Calculated properties

crystal  space group  case  functional  remark  result
tetragonal TiCuAl4  I4/mmm, No. 139  substitutional zinc on the copper site, 1 in 4  LDA  doubtful  density of states within about 0.4 eV of the Fermi energy 0.704 states/eV per atom
orthorhombic Ti3MoAl8  Amm2, No. 38  -  optB88-vdW  -  density of states within about 0.4 eV of the Fermi energy 0.555 states/eV per atom
orthorhombic LaTh2Ir3Cd3  Amm2, No. 38  -  optB88-vdW  -  density of states within about 0.4 eV of the Fermi energy 0.661 states/eV per atom
monoclinic PdPtSi  Pm, No. 6  -  PBE  -  density of states within about 0.4 eV of the Fermi energy 0.194 states/eV per atom
hexagonal AlCu  P-6m2, No. 187  substitutional lithium on the copper site, 1 in 18  optB88-vdW  doubtful  density of states within about 0.4 eV of the Fermi energy 0.226 states/eV per atom
tetragonal FeCoGaAl  P4mm, No. 99  substitutional zinc on the gallium site, 1 in 8  PBE  -  density of states within about 0.4 eV of the Fermi energy 0.778 states/eV per atom; spin polarization ratio near the Fermi energy -38.90 %; maximum atom-resolved spin moment 1.021 μB
δ-Pd2Al3  P-3m1, No. 164  substitutional platinum on the palladium site, 1 in 12  PBE  -  density of states within about 0.4 eV of the Fermi energy 0.243 states/eV per atom
monoclinic Zr3VC2N2  C2/m, No. 12  -  LDA  -  density of states within about 0.4 eV of the Fermi energy 0.363 states/eV per atom
cubic YSc3Cu4  Im-3m, No. 229  -  PBE  -  density of states within about 0.4 eV of the Fermi energy 0.806 states/eV per atom; Hill shear modulus 37.66 GPa; Young's modulus (Voigt–Reuss–Hill average) 98.08 GPa; highest Γ-point phonon frequency of the simulation cell 203.7 cm⁻¹; formation energy referenced to the Pm-3m phases of YCu and ScCu 23.30 meV atom⁻¹
orthorhombic Mg2Cd  Cmcm, No. 63  substitutional lead on the magnesium site (next to 6 Cd and 6 Mg), 1 in 24  r2SCAN  doubtful  density of states within about 0.4 eV of the Fermi energy 0.297 states/eV per atom
hexagonal LiIr  P-6m2, No. 187  substitutional platinum on the iridium site, 1 in 18  PBE  -  density of states within about 0.4 eV of the Fermi energy 0.591 states/eV per atom
TaNbAl6  C2/m  neutral Al vacancy (next to 8 Al, 2 Nb and 2 Ta), 24-atom cell  PBEsol  -  density of states within about 0.4 eV of the Fermi energy 0.357 states/eV per atom
hexagonal LiYGa4  P-6m2, No. 187  -  SCAN  -  density of states within about 0.4 eV of the Fermi energy 0.130 states/eV per atom
yttrium monochloride (YCl)  -  substitutional sulfur on the chlorine site in a sheet, 25% S  PBE  -  density of states within about 0.4 eV of the Fermi energy 0.967 states/eV per atom
trigonal LaAl2Ge2  P-3m1, No. 164  -  PBEsol  -  density of states within about 0.4 eV of the Fermi energy 0.357 states/eV per atom
monoclinic Nb6O3Si2C  C2, No. 5  -  PBE  -  density of states within about 0.4 eV of the Fermi energy 0.458 states/eV per atom
La2Pd4Ga3Al3  P6/mmm  -  PBEsol  -  density of states within about 0.4 eV of the Fermi energy 0.436 states/eV per atom
orthorhombic TiNbSi4  Pmma, No. 51  substitutional gallium on the silicon site (site 1 of 4), 12.5% Ga  PW91  doubtful: the average over energy may be far from the value at the Fermi level itself, and can even change the other way  density of states within about 0.4 eV of the Fermi energy 0.316 states/eV per atom
rhombohedral nickel selenide  -  neutral selenium vacancy, 30-atom cell  LDA  -  density of states within about 0.4 eV of the Fermi energy 0.615 states/eV per atom
MnFe2Pt3Ni6  Pmm2  Li substituting for Ni (site 1 of 6), 16.7% Li  SCAN  -  density of states within about 0.4 eV of the Fermi energy 0.517 states/eV per atom; spin polarization ratio near the Fermi energy -34.99 %; total magnetic moment per cell 14.54 μB; maximum atom-resolved spin moment 3.780 μB
orthorhombic HfIr3Co3As4  Amm2, No. 38  -  WC  -  density of states within about 0.4 eV of the Fermi energy 0.632 states/eV per atom
hexagonal Sr2Sc2CAs2  P-6m2, No. 187  substitutional germanium on the carbon site, 1 in 4  PBEsol  -  density of states within about 0.4 eV of the Fermi energy 0.444 states/eV per atom
tetragonal Cu2Co2AsSb  P4mm, No. 99  neutral copper antisite on the antimony site, 24-atom cell  PBE  -  density of states within about 0.4 eV of the Fermi energy 0.653 states/eV per atom; total magnetic moment per cell 0.000 μB; maximum atom-resolved spin moment 0.001 μB
orthorhombic Ag5PdSn2  Pmm2, No. 25  -  PBEsol  -  density of states within about 0.4 eV of the Fermi energy 0.307 states/eV per atom